With TPSS, we obtain for Ir$_5$WV$_4$ (#123) a mean density of states in a window of roughly ±0.2 eV centred on E$_F$ of 0.974 states/eV per atom.